Calculated properties

Compound & Symmetry & System & Functional & Remark & Result & experimental value \\
\hline
zinc-blende ZnS & F-43m & P_Zn center & DD-RSH-CAM & - & E(+3/+1) - E_VBM 1.35 eV; E_CBM - E(+3/+1) 2.75 eV; E(+1/0) - E_VBM 2.37 eV; E_CBM - E(+1/0) 1.73 eV; E(0/−1) - E_VBM 3.09 eV; E_CBM - E(0/−1) 1.00 eV & ZnS (phase not stated): defect level above the valence band 550 meV, or 0.55 eV (for P, acceptor) \\
anatase TiO2 with 4 P for Ti and 1 Ti vacancy in 16 formula units & - & lowest arrangement found, stress-free, space group P1, the ideal anatase cell's axes a ≤ b, single domain at 0 K and fixed strain & r²SCAN+rVV10 with PBEsol's Born charges and ε∞ & this method missed its lab check & a-axis relative permittivity between −1 and +1 MV/cm 30.7; electric-field-induced polarisation at 1 MV/cm along the stiffer of the ±a directions 2.60 μC/cm²; dielectric energy density under 1 MV/cm applied in the less polarizable sense along a 1.28 J/cm³; induced dipole moment per unit volume along a at 1 MV/cm (softer bias polarity) 2.66 μC/cm²; ESD at 1 MV/cm along a (softer bias polarity) 1.32 J/cm³ & - \\
monoclinic zirconia & - & Sc_Zr-H_i pair, charge -1, spin 1/2, about C1 symmetry, nucleus: O with 1 H at 0.98 Å, 1 Sc at 2.14 Å and 2 Zr at 2.22 to 2.24 Å, 2.22 Å from the atom with the most spin & HSE06 hybrid DFT & this charge is never the stable one & ¹⁷O A_iso -2.31 MHz; ¹⁷O dipolar hyperfine coupling T (A∥ = a_iso + 2T) -3.72 MHz; ¹⁷O NQCC -6.21 MHz; asymmetry parameter of the electric-field-gradient (EFG) tensor 0.14; spin density integrated over the atom's Voronoi cell 0.028 electrons; p contribution to the site's PAW-sphere spin magnetisation 0.011 electrons & - \\
bare RuAl(110) & - & C atom (bonded to H, 2 C and Co; one of 4 alike) of intact adsorbed CoCp2, coverage 1.00 per nm² & RPBE ΔSCF on r²SCAN+rVV10 geometries & not checked against measurements; partly dissociated, with a bond stretched by over 18%; may be in another magnetic state; at best metastable, as a reacted form is lower & XPS chemical shift of C 1s vs. C bonded to 4 H in CH4(g) (adsorbate-free surface work function added) -2.33 eV & - \\
amorphous In-Ga-Zn oxide (In:Ga:Zn = 1:2:1) & - & O atom (bonded to 2 Ga and 1 Zn; 2.81 Å from the defect) at interstitial H (charge +1; as a hydroxyl; nearest metals Ga at 2.3 Å, In at 2.6 Å, Ga at 2.8 Å, Ga at 2.8 Å and Ga at 2.9 Å) & LAK on r²SCAN geometries & such values missed their lab check; a learned potential made the glass & ¹⁷O quadrupolar coupling constant C_Q 4.48 MHz & - \\
clean GaN(10-10) & - & intact adsorbed Si2Cl6, adsorbate coverage of 1.01 per nm² & r²SCAN on r²SCAN+rVV10 geometries & partly dissociated, with a bond stretched by over 18%; at best metastable, as a reacted form is lower & change in vacuum level on adsorption (after minus before) 0.07 eV & - \\
initially bare amorphous InGaZnO4 surface at an adsorbed HCl coverage of 7.7 nm⁻² & - & removal of one surface atom as ZnCl2(g), 1.16 nm² slab cell & RPBE//r²SCAN+rVV10 & not checked against measurements; a rebuilt layer, which a real surface needn't reach; an upper bound; one patch of a glass that a learned potential made & energy of removal at the most favourable site found, using surface ligands where any are needed 0.57 eV & - \\
4H-silicon carbide & P6_3mc & P_Si-Sc_Si pair, 4H polytype, charge +1, spin 1/2, on the quasi-cubic site of Si and the quasi-cubic site of Si, about C1 symmetry, nucleus: P with 4 C at 1.75 to 1.83 Å, part of the defect, 5.14 Å from the atom with the most spin & DD-PBE0 on HSE06 geometries & - & spin density integrated over the atom's Voronoi cell 0.000 electrons & - \\
reaction Ir(EtCp)(cod)* → Ir(cod)* + (EtCp)* on Ir(111) precovered with 3.7 CO per nm² & - & 1.61 nm² cell, cod: 1,5-cyclooctadiene & harmonic transition-state theory on RPBE//rev-vdW-DF2 & the barrier may be too high, as the path starts above the reactants' lowest state; any barrier to entering the layer is left out; DFT didn't follow the whole path; may be too fast, as any rise to the separated fragments isn't counted & log10 γ (reaction probability per gas-phase collision with the surface, no blocking by the layer, 300 °C) -26.4 & - \\
Zn2SnO4 (P4122), with 3.12% of O replaced by F (1.5 × 10^21 cm^-3) & - & periodic neutral doping, mixed 3 Zn / 1 Sn neighbour shell, cell fixed at the r2SCAN lattice of the undoped host, site symmetry 1, no SOC & TASK on r²SCAN geometries & the same calculation in HSE06 missed its lab check; another form is close in energy, and other methods may prefer it & Burstein–Moss shift of the undoped host at the same electron concentration in the rigid-band approximation 1.284 eV; optical mass m_opt of the unperturbed host bands filled to the same electron concentration 0.487 m0; unscreened free-carrier plasma energy from rigid filling of the undoped host's conduction bands to the same electron concentration 2.09 eV & - \\
the aqueous cleavage of the Si-N bond of Si(CH3)(NH2)2-NHSiH3 (a cluster model of SiCN) by HF with HCl & - & 3 further explicit waters, etchant at 1 mol/L, its parts already together, associative path & r²SCAN-D4/SMD//B3LYP-D4 & this method missed its lab check; the change with temperature is unreliable; probably overstates the barrier, as another protonated group would leave first; ωB97M-V's Si-N barriers are far below those from measured etch rates & log10(k_Eyring/s⁻¹) per bond at 80 °C with 1 mol/L pre-associated etchant 5.7 & - \\
glassy Ga2O3 & - & Ga atom (neighbours O at 1.83, 1.87 and 1.87 Å; H at 1.69 Å; nearest metal Ga at 2.99 Å; 1.69 Å from the defect) at an O vacancy holding one H (charge +1; as H on metal; the missing O was bonded to 3 Ga; nearest metals Ga at 1.7 Å, Ga at 1.9 Å, Ga at 2.8 Å, Ga at 2.9 Å and Ga at 3.2 Å) & r2SCAN meta-GGA & such values missed their lab check; a learned potential made the glass; the sign means little, as η is near 1 & ⁷¹Ga C_Q -10.4 MHz; EFG tensor asymmetry 0.96 & - \\
gas-phase protolysis Ru(dmpd)2 + CH3OH → Ru(CH3O)(dmpd) + Hdmpd & - & Hdmpd: 2,4-dimethyl-1,3-pentadiene, dmpd: 2,4-dimethylpentadienyl & ωB97X-D3(BJ) & - & Ru–O internuclear separation for the new bond in the first-listed product 1.87 angstrom; first-product Mayer bond order for the newly created Ru–O bond 0.77; q_Hirshfeld(Ru) in product 1 0.42 e; r(H–C) for the bond formed in the second product 1.10 angstrom; Mayer bond order (MBO) of the newly formed H–C bond in the second product 0.96 & - \\
free monolayer of h-BN & - & one impact of a neutral 50 eV Ar atom, incident at 75° from the normal, on a line that passes 1.75 Å from N at the top and 1.78 Å from B at the top, slab at 0 K, depths below the host's highest atom, negative above it & r²SCAN molecular dynamics & one trajectory, not a mean & projectile's kinetic energy 26 fs into the simulation 49.29 eV; projectile's kinetic energy 30.2 fs into the simulation 48.88 eV; projectile's kinetic energy 40.4 fs into the simulation 46.38 eV; projectile's kinetic energy 47.3 fs into the simulation 45.93 eV; projectile's kinetic energy 69.3 fs into the simulation 44.70 eV; projectile's kinetic energy 87 fs into the simulation 45.37 eV & - \\
tellurobismuthite (bismuth telluride) & - & Sn_Te center, 6c site, nearest neighbors 3 Bi + 2 Te, mean bond length 3.36 Å, growth limit giving the lowest formation energy, Δμ(Sn) = -0.12 eV and Δμ(Te) = -0.45 eV vs. the elemental phases & r²SCAN+rVV10 with HSE06 band edges & not checked against measurements & E_f(q = 0, EF = E_VBM) 1.18 eV; E_f(q = -1, EF = E_VBM) 1.55 eV; defect formation energy E^f for a mid-gap Fermi level 1.13 eV & - \\
AB-type thermal ALD of HfSi (A = HfI4, B = SiH3Cl) on Si-terminated HfSi(210) (lattice constants b < c < a) & - & doses: 10 Pa for 2 s then 100 Pa for 10 s, with 5 s purges & a mean-field microkinetic model on RPBE//rev-vdW-DF2 (worse than guessing on published processes) & this model missed its lab check; some by-products' volatility is assumed; no growth of HfSi; that may be false, as this functional puts deposition too far uphill & net Hf growth per cycle at 100 °C 0.00 atoms/nm²; net Si growth per cycle at 100 °C 0.00 atoms/nm²; net Hf growth per cycle at 200 °C 0.00 atoms/nm²; net Si growth per cycle at 200 °C 0.00 atoms/nm²; net Hf growth per cycle at 300 °C 0.00 atoms/nm²; net Si growth per cycle at 300 °C 0.00 atoms/nm² & - \\